compound  symmetry  system  functional  result
Sc$_{2}$NiGe$_{6}$  Cmmm  -  r2SCAN meta-GGA  ρ 6.23 g/cc; cohesive energy 4.43 eV/atom; DOS at the Fermi level 0.294 per eV per atom
Sc$_{9}$Co$_{3}$Sn$_{4}$  Pm$\bar{3}$m  neutral vacant Sc site  r2SCAN meta-GGA  vacancy-induced change in total magnetic moment -3.53 Bohr magnetons
Mo$_{9}$Zn$_{7}$Al$_{20}$  C2/m  (111) surface  r2SCAN meta-GGA  surface energy σ 2.0 J/m2
K$_{8}$Ag$_{8}$Mg$_{8}$HfSn$_{7}$O$_{32}$  P1  -  r2SCAN+rVV10  E$_{hull}$ (compound itself excluded from the hull) 14 meV atom⁻¹; cohesive energy 4.59 eV/atom
LiCuGa2O4  P-3m1  -  r2SCAN meta-GGA  ρ 5.79 g/cc; E$_{hull}$ (compound itself excluded from the hull) 26 meV atom⁻¹; cohesive energy 4.66 eV/atom
Cd$_{2}$PI  Pna2$_{1}$  -  r2SCAN meta-GGA  K$_{0}$ 32 GPa
Hf4TiN5  I4/m  -  r2SCAN meta-GGA  K$_{0}$ 273 GPa
Sc$_{2}$CrZrGe$_{4}$Se$_{12}$  C2  (100) surface  r2SCAN+rVV10  ionization potential 5.5 eV
D022 WNi$_{3}$  -  -  r2SCAN meta-GGA  elastic shear modulus 108 GPa; Young's modulus of elasticity 286 GPa
Re5B6  P63/mmc  -  r2SCAN meta-GGA  K$_{0}$ 363 GPa
CsSnGeSiP$_{3}$  C2/m  -  r2SCAN+rVV10  K$_{0}$ 24 GPa
K$_{8}$Tl$_{3}$MgTaO$_{3}$F$_{12}$  I4mm  -  r2SCAN meta-GGA  ρ 4.67 g/cc; cohesive energy 4.27 eV/atom
Sc$_{5}$Zr$_{2}$N$_{9}$  P4/mmm  -  r2SCAN meta-GGA  K$_{0}$ 184 GPa
Cs$_{3}$TiS$_{3}$  C2/m  -  r2SCAN meta-GGA  ρ 3.60 g/cc; E$_{hull}$ (compound itself excluded from the hull) -7 meV atom⁻¹; cohesive energy 3.75 eV/atom
PdBi$_{2}$  Fm$\bar{3}$m  (111) surface  RPBE  RPBE adsorption energy of COOH 0.37 eV; RPBE adsorption energy of HCOO -0.39 eV; E$_{ads}$(COOH) − E$_{ads}$(HCOO) (RPBE) 0.76 eV
Na$_{2}$Ca$_{9}$Sn$_{3}$O$_{4}$  Cmmm  (021) surface  r2SCAN+rVV10  vacuum work function 2.4 eV